[DFT (r2SCAN)] PaTi6Sn4 (R-3m): plasma frequency = 2.05 eV, rms Fermi velocity = 2.30 ×10⁵ m/s, resistivity times mean free path = 28.8 ×10⁻¹⁶ Ω m², lowest plasma frequency = 1.67 eV, highest plasma frequency = 2.22 eV, resistivity times mean free path along best axis = 25.6 ×10⁻¹⁶ Ω m²
[r2SCAN+rVV10] In6RhSb2 (P-62m): unscreened plasma energy of free electrons = 4.71 eV, least unscreened plasma energy over polarisations = 4.58 eV, lowest plasmon = 12.51 eV, plasmonic quality −ε1/ε2 at 633 nm = 0.53, sunlight absorbed by an opaque piece = 29 %, daylight through a 10 nm film = 15 %